Simulation summary

Q: What does HSE06 give for Hf3Zr3GaBi2 (space group P-62m, #189)?
A: The calculated band gap is 0.00 eV.

Q: What does r2SCAN give for CsIrF6 (space group R-3m, #166)?
A: The volume is 18.3 Å³/atom.